DFT results

We ran DFT-r2SCAN on monoclinic CrBaTeO6 (C2) and found that its modulus of rigidity is 38 GPa and its modulus of elasticity is 101 GPa. We ran r2SCAN+rVV10 on rhombohedral PbCaSe2 (R-3m) and found that its modulus of rigidity is 32 GPa and its modulus of elasticity is 81 GPa. We ran r2SCAN+U on trigonal TiZr4O5 (P31m) and found that its modulus of rigidity is 126 GPa and its modulus of elasticity is 311 GPa. When monoclinic DySb3Se6 (P2_1/m) is calculated with r2SCAN+rVV10, the modulus of rigidity is 15.3 GPa and the modulus of elasticity is 39.9 GPa. When Pd3Se4 (C2/m) is calculated with DFT (LDA), the modulus of rigidity is 28 GPa and the modulus of elasticity is 77 GPa. We ran r2SCAN+rVV10 on monoclinic InGeSiP (Cc) and found that its modulus of rigidity is 46 GPa and its modulus of elasticity is 114 GPa. When orthorhombic TaLi2O3 (Immm) is calculated with r2SCAN+rVV10, the modulus of rigidity is 110 GPa and the modulus of elasticity is 269 GPa. When hexagonal Zn5Nd (P6/mmm) is calculated with DFT-r2SCAN, the modulus of rigidity is 46 GPa and the modulus of elasticity is 117 GPa.